Simulation summary

[PBE] trigonal Ga2AlN3 in P3m1, trigonal: lattice constant a = 3.188 Å, lattice constant c = 15.52 Å, density = 5.067 g/cm³, mean distance to the nearest neighbour = 1.936 Å, shortest distance from Ga to its first shell of neighbours = 1.953 Å, longest distance from Ga to its first shell of neighbours = 1.985 Å